Simulation summary

When L10 PtMn is calculated with rev-vdW-DF2+SOC, the net magnetization is 0.00 μ_B/atom.

When CoCu₂In₂ (P3m1) is calculated with GGA-PBEsol, the net magnetization is 0.13 μ_B/atom.

When Zr₃V₃SiAs₂ (P-62m) is calculated with GGA-PBEsol, the net magnetization is 0.33 μ_B/atom.

When Sr₂FeO₂F₂ (I4/mmm) is calculated with r2SCAN meta-GGA, the net magnetization is 0.54 μ_B/atom.

We ran HISS on PbRuTeO6 (P312) and found that its net magnetization is 0.22 μ_B/atom.

When La₅YMo₂O₁₂ (P1) is calculated with GGA-PBEsol (remark: not the ground state), the net magnetization is 0.30 μ_B/atom.

We ran HSE06 hybrid DFT on CrAu3 (Pm-3m) and found that its net magnetization is 1.18 μ_B/atom.

When AgNi₂Ga (P4/mmm) (at the lattice parameters of PdNi₂Ga) is calculated with r2SCAN meta-GGA, the net magnetization is 0.00 μ_B/atom.

We ran GGA-PBEsol on TaVPd₁₀ (C2/m) and found that its net magnetization is 0.09 μ_B/atom.

We ran GGA-PBEsol on Fe₂Pt (Cmmm) (at the lattice parameters of Fe₂Co) and found that its net magnetization is 1.62 μ_B/atom.

We ran HSE06 hybrid DFT on MnInSi (Pmmm) and found that its net magnetization is 0.00 μ_B/atom.

When Ni₃In₂Ge (P6/mmm) (at the lattice parameters of Ni₃In₂Sn) is calculated with GGA-PBEsol, the net magnetization is 0.00 μ_B/atom.

We ran HSE06 hybrid DFT on Co₉Al₂Ga (Immm) (remark: doubtful: the cell isn't fully relaxed) and found that its net magnetization is 1.34 μ_B/atom.

When Sr₂CrNbO₆ (C2/m) (at 6 GPa) is calculated with r2SCAN+rVV10 (remark: not the ground state), the net magnetization is 0.30 μ_B/atom.

We ran optB86b-vdW+SOC on AgMnO₂ (C2/m) ((100) biaxial strain, ε = -1%) (remark: not the ground state) and found that its net magnetization is 1.00 μ_B/atom.

We ran B1WC on NiPtF₆ (R-3) ((10-10) biaxial strain, ε = +1.5%) and found that its net magnetization is 0.25 μ_B/atom. Experiment gives unstrained NiPtF6 (LiSbF6 type, R-3) a saturation moment per atom of 0.136 μB (4.2 K, magnetization vs 1/H).